DFT results

CuHg₂AlTe₄ (Pmn2₁); r2SCAN; net spin moment: 0.00 μB/atom
BeZnSi₂P₄ (I-4); r²SCANh; net spin moment: 0.00 μB/atom
LaAgOTe (P4/nmm); r2SCAN; net spin moment: 0.00 μB/atom
Pb4Se3S (P4/mmm); r²SCAN+rVV10; net spin moment: 0.00 μB/atom
Zn₂Cr₅(PO₄)₆ (P-1); r²SCAN+rVV10; net spin moment: 0.00 μB/atom
TlInS₂-III (P6₃/mmc); r2SCAN; net spin moment: 0.00 μB/atom
antiperovskite Ce₃AlN; r2SCAN (remark: the magnetic order is undecided); net spin moment: 0.00 μB/atom
Hf₂Zn₃ (Cmcm); r2SCAN; net spin moment: 0.00 μB/atom